Q: What does DFT (r2SCAN) give for an O atom (bonded to 1 In and 2 Ga; 3.97 Å from the defect) (the lower in coupling of 2 such) at interstitial H (charge +1; as a hydroxyl; nearest metals Zn at 2.3 Å, Zn at 2.4 Å, In at 2.5 Å, Ga at 2.7 Å and Ga at 3.4 Å) in low-density a-InGaZnO4 (ρ = 5.53 g/cm³) (remark: such values missed their lab check; a learned potential made the glass)?
A: The quadrupole coupling C_Q of ¹⁷O is 5.45 MHz and the field-gradient asymmetry η is 0.23.